DFT results

1. unfunctionalized GaN(10-10), ordered monolayer of the carboxylic acid C13H10O2 (R-COOH → RCOO* + H*, R = biphenyl-4-yl, H* on a surface anion), packing density 3.04 molecules/nm², 1 per supercell: optB88-vdW on rev-vdW-DF2 geometries (remark: this kind of calculation missed its lab check; such changes were mostly too negative) change in work function on coating (the step in the vacuum level, with no band bending) -1.52 eV
2. bare Ta(110), ordered monolayer of the carboxylic acid C12H24O3 (R-COOH → RCOO* + ½ H2, R = 11-hydroxyundecyl), 3.72 molecules per nm², 2 per cell: BEEF-vdW on rev-vdW-DF2 geometries (remark: this kind of calculation missed its lab check; such changes were mostly too negative; a carboxylate has bent over, and binds through its carbon too) change in work function on coating -0.98 eV